Simulation summary

BiCaCs in No. 129
functional: r2SCAN with spin-orbit coupling
signed inversion gap at the r2SCAN level (positive if normal, negative if inverted): 1.27 eV

CsBaBi in P63/mmc
functional: r2SCAN with spin-orbit coupling
signed inversion gap at the r2SCAN level (positive if normal, negative if inverted): 0.65 eV

potassium tetraiodopalladate(II) in No. 123
functional: r2SCAN with spin-orbit coupling
signed inversion gap at the r2SCAN level (positive if normal, negative if inverted): 1.07 eV

anti-ReO3-type trisodium nitride
functional: r2SCAN with spin-orbit coupling
signed inversion gap at the r2SCAN level (positive if normal, negative if inverted): -0.40 eV

ReCs₂Br₆ in No. 225, spins: c
functional: r2SCAN with spin-orbit coupling
signed inversion gap at the r2SCAN level (positive if normal, negative if inverted): 1.72 eV

ZnBa₂As₂ in No. 72
functional: r2SCAN with spin-orbit coupling
signed inversion gap at the r2SCAN level (positive if normal, negative if inverted): 1.07 eV

antiperovskite rubidium auride oxide
functional: r2SCAN with spin-orbit coupling
signed inversion gap at the r2SCAN level (positive if normal, negative if inverted): 0.28 eV

cesium hexachlororhenate(IV) in No. 225, spins: c
functional: r2SCAN with spin-orbit coupling
signed inversion gap at the r2SCAN level (positive if normal, negative if inverted): 1.82 eV

SnCdTl₂Te₄ in No. 121
functional: r2SCAN with spin-orbit coupling
signed inversion gap at the r2SCAN level (positive if normal, negative if inverted): 1.16 eV

CuRb₂Sb in No. 63
functional: r2SCAN with spin-orbit coupling
signed inversion gap at the r2SCAN level (positive if normal, negative if inverted): 1.52 eV